Calculated properties

formula	space group	method	vibrational Helmholtz free energy at 50 K [meV atom⁻¹]	vibrational Helmholtz free energy at 100 K [meV atom⁻¹]	vibrational Helmholtz free energy at 200 K [meV atom⁻¹]	vibrational Helmholtz free energy at 298 K [meV atom⁻¹]	vibrational Helmholtz free energy at 600 K [meV atom⁻¹]	vibrational Helmholtz free energy at 1000 K [meV atom⁻¹]
SrLa2Se4	Fd-3m	r2SCAN+rVV10	20	13	-14	-53	-218	-495